Simulation summary

C3N4Nb6Ta (Cm), oxygen on the nitrogen site (site 4 of 4), 1 out of 12 / DFT (r2SCAN) / unit-cell parameter a 7.717 angstrom / unit cell dimension b 2.997 angstrom / c lattice constant 13.48 angstrom / average distance from the impurity site to the 6 nearest atoms 2.278 angstrom / volumetric strain based on volume per atom 0.032 %
FeSeS (P21/c), (010) surface, 13.8 Å film / DFT-PBEsol / E_vac − E_VBM 5.01 eV
NiAs-type PtSn, iron on the platinum site, 1 out of 16 / vdW-DF-cx / mean density of states in a window of roughly ±0.4 eV centred on E_F 0.411 states/eV per atom / spin polarization near E_F -11.39 % / maximum local spin moment 2.261 μB
CrCu2Na2Te4 (C2/m), (010) surface, thickness t = 5.9 Å / DFT-PBEsol / specific surface energy 0.49 J m⁻²